PBEsol on rescaled r2SCAN geometries (VASP) predicts that Cu on Au's site at the intrinsic stacking fault on (111) in Au [Fm-3m] (relative to its site in the bulk) (remark: not checked against measurements) has a segregation energy in a hexagonally stacked layer 1.2 Å from the fault centre of 0.028 eV, a site energy ΔE in a cubic (ABC) stacking environment, 3.6 Å from the central plane of the planar defect of 0.011 eV and a site energy ΔE in a cubic (ABC) stacking environment, 6.0 Å from the central plane of the planar defect of 0.001 eV.
HSE06 on r2SCAN geometries (VASP) gives P on C's site at the stacking fault (4,1) on (0001) in SiC [P63mc] (4H polytype, Zhdanov numbers counted towards the Si face, charge +1, relative to its cubic site in the bulk on the polar fault's lower-energy side) (remark: not checked against measurements; uncertain by about 0.005 eV from the potential step across the fault) an E_site (cubic stacking, 0.3 Å from the fault midplane toward the anion face) of 0.101 eV, a site energy ΔE in a cubic stacking environment, 2.2 Å from the centre of the planar defect towards the cation-terminated face of 0.163 eV and an E_site (cubic stacking, 2.8 Å from the fault midplane toward the anion face) of 0.003 eV.
r2SCAN (VASP) gives Tl on Al's site at the intrinsic stacking fault on (111) in aluminium phosphide [F-43m] (charge state 0, relative to its bulk site) (remark: not checked against measurements) a relative energy of the site with local hexagonal stacking 0.4 Å from the fault midplane on the cation-face side of -0.012 eV, a site energy at 2.8 Å from the fault center toward the anion face (hexagonal stacking) of -0.022 eV, a site energy ΔE in a cubic stacking environment, 3.6 Å from the centre of the planar defect towards the cation-terminated face of 0.013 eV, an E_site (cubic stacking, 5.9 Å from the fault midplane toward the anion face) of 0.003 eV and a site energy ΔE in a cubic stacking environment, 9.9 Å from the centre of the planar defect towards the cation-terminated face of 0.000 eV.
r2SCAN (VASP) gives Sc on Si's site at the coherent twin boundary on (111) in silicon [Fd-3m] (charge state -1, relative to its bulk site) (remark: not checked against measurements; a lower structure may be missing) a segregation energy in a hexagonally stacked layer 1.2 Å from the fault centre of -0.037 eV, a site energy ΔE in a cubic (ABC) stacking environment, 2.0 Å from the central plane of the planar defect of -0.137 eV, a site energy ΔE in a cubic (ABC) stacking environment, 4.3 Å from the central plane of the planar defect of 0.013 eV, a site energy ΔE in a cubic (ABC) stacking environment, 5.1 Å from the central plane of the planar defect of 0.018 eV and a site energy ΔE in a cubic (ABC) stacking environment, 7.5 Å from the central plane of the planar defect of 0.001 eV.
DFT-PBEsol gives the solute Al on the (110) surface of Mo [Im-3m] (unreconstructed, with the step along [1-11], on the vicinal (5 4 -1) surface with terraces 11.5 Å wide, one Al per 8.1 Å of step, relative to Al in place of a top-layer Mo atom in the terrace's middle) (remark: not checked against measurements) a relative energy of the solute on a step-edge Mo lattice site of -0.09 eV, a site energy for substitution of a top-layer Mo atom at the foot of the step of 0.66 eV, an E_site (solute adatom attached to the step, μ_Mo = E_bulk per atom) of 0.23 eV and an E_site (solute adatom on the terrace, μ_Mo = E_bulk per atom) of 1.14 eV.
r2SCAN (VASP) gives P on Ge's site at the extrinsic stacking fault on (111) in Ge [Fd-3m] (charge 0, with its carrier, as in a heavily doped crystal, relative to its site in the bulk) (remark: not checked against measurements) a site energy ΔE in a cubic (ABC) stacking environment, 1.2 Å from the central plane of the planar defect of -0.009 eV, a segregation energy in a hexagonally stacked layer 2.0 Å from the fault centre of -0.013 eV, a segregation energy in a hexagonally stacked layer 4.5 Å from the fault centre of -0.025 eV, a site energy ΔE in a cubic (ABC) stacking environment, 5.3 Å from the central plane of the planar defect of -0.031 eV and a site energy ΔE in a cubic (ABC) stacking environment, 8.6 Å from the central plane of the planar defect of 0.001 eV.
HSE06 on r2SCAN geometries (VASP) gives P on As's site at the coherent twin boundary on (111) in gallium(III) arsenide [F-43m] (rotational twin, q = 0, referenced to the corresponding bulk site) (remark: not checked against measurements) a relative energy of the site with local hexagonal stacking 1.2 Å from the fault midplane on the cation-face side of 0.006 eV, an E_site (cubic stacking, 2.1 Å from the fault midplane toward the anion face) of 0.000 eV and a site energy ΔE in a cubic stacking environment, 4.5 Å from the centre of the planar defect towards the cation-terminated face of 0.000 eV.
r2SCAN (VASP) gives In on Al's site at the intrinsic stacking fault on (111) in aluminum [Fm-3m] (vs. its position in the bulk host) (remark: not checked against measurements) a segregation energy in a hexagonally stacked layer 1.2 Å from the fault centre of -0.041 eV, a site energy ΔE in a cubic (ABC) stacking environment, 3.5 Å from the central plane of the planar defect of 0.011 eV, a site energy ΔE in a cubic (ABC) stacking environment, 5.8 Å from the central plane of the planar defect of -0.007 eV and a site energy ΔE in a cubic (ABC) stacking environment, 10.4 Å from the central plane of the planar defect of 0.002 eV.
PBEsol on rescaled r2SCAN geometries (VASP) predicts that Si on Ru's site at the intrinsic stacking fault on (111) in ruthenium metal [Fm-3m] (vs. its position in the bulk host) (remark: not checked against measurements; the reference site may not be converged) has a segregation energy in a hexagonally stacked layer 1.1 Å from the fault centre of 0.277 eV, a site energy ΔE in a cubic (ABC) stacking environment, 3.2 Å from the central plane of the planar defect of 0.110 eV and a site energy ΔE in a cubic (ABC) stacking environment, 5.4 Å from the central plane of the planar defect of -0.048 eV.
DFT-PBEsol predicts that the solute Mo on the (100) surface of copper [Fm-3m] (unreconstructed vicinal (9 -1 1) surface, steps along [011], terrace width 11.4 Å, one Mo per 7.6 Å of step length, relative to Mo substituting for a surface-layer Cu atom at the terrace center) (remark: not checked against measurements) has a relative energy of the solute on a step-edge Cu lattice site of 0.21 eV, a site energy for substitution of a top-layer Cu atom at the foot of the step of -0.49 eV, an E_site (solute adatom attached to the step, μ_Cu = E_bulk per atom) of 0.76 eV and an E_site (solute adatom on the terrace, μ_Cu = E_bulk per atom) of 1.49 eV.
r2SCAN (VASP) gives B on Al's site at the intrinsic stacking fault on (111) in aluminum antimonide [F-43m] (charge state 0, relative to its bulk site) (remark: not checked against measurements) a relative energy of the site with local hexagonal stacking 0.5 Å from the fault midplane on the cation-face side of 0.037 eV, a site energy at 3.1 Å from the fault center toward the anion face (hexagonal stacking) of 0.049 eV, a site energy ΔE in a cubic stacking environment, 4.0 Å from the centre of the planar defect towards the cation-terminated face of -0.004 eV and a site energy ΔE in a cubic stacking environment, 11.2 Å from the centre of the planar defect towards the cation-terminated face of 0.000 eV.
HSE06 on r2SCAN geometries (VASP) gives S on C's site at the intrinsic stacking fault on (111) in carbon [Fd-3m] (charge state 0, relative to its bulk site) (remark: not checked against measurements; a lower structure may be missing) a segregation energy in a hexagonally stacked layer 0.3 Å from the fault centre of -0.529 eV and a segregation energy in a hexagonally stacked layer 1.8 Å from the fault centre of -0.405 eV.
RPBE on rescaled r2SCAN geometries (VASP) gives S on Ag's site at the intrinsic stacking fault on (111) in Ag [Fm-3m] (relative to its site in the bulk) (remark: not checked against measurements) a segregation energy in a hexagonally stacked layer 1.2 Å from the fault centre of -0.033 eV and a site energy ΔE in a cubic (ABC) stacking environment, 3.6 Å from the central plane of the planar defect of -0.016 eV.
RPBE on rescaled PBEsol geometries predicts that the solute Ag on the (111) surface of nickel [Fm-3m] ((557) vicinal, no reconstruction, ⟨110⟩/{100} steps, terrace width 12.0 Å, Ag–Ag separation 7.3 Å parallel to the step, energy zero: Ag_Ni in the surface layer at mid-terrace) (remark: not checked against measurements) has a relative energy of the solute on a step-edge Ni lattice site of -0.37 eV, a site energy for substitution of a top-layer Ni atom at the foot of the step of 0.25 eV, an E_site (solute adatom attached to the step, μ_Ni = E_bulk per atom) of -0.43 eV and an E_site (solute adatom on the terrace, μ_Ni = E_bulk per atom) of 0.00 eV.
PBEsol on rescaled r2SCAN geometries (VASP) predicts that Mg on In's site at the intrinsic stacking fault on (111) in InAs [F-43m] (charge -1, relative to its site in the bulk on the polar fault's lower-energy side) (remark: not checked against measurements; uncertain by about 0.005 eV from the potential step across the fault) has a relative energy of the site with local hexagonal stacking 0.4 Å from the fault midplane on the cation-face side of 0.005 eV and a site energy at 3.1 Å from the fault center toward the anion face (hexagonal stacking) of -0.006 eV.
r2SCAN (VASP) gives interstitial He at the intrinsic stacking fault on (111) in indium(III) antimonide [F-43m] (defect charge 0, most favorable bulk site taken as zero) (remark: not checked against measurements) a site energy at 2.0 Å from the fault center toward the anion face, next to 3 In and 3 Sb of -0.106 eV and a defect site energy at a distance of 9.0 Å from the central plane of the fault in the anion-face direction (coordination: 4 Sb) of 0.105 eV.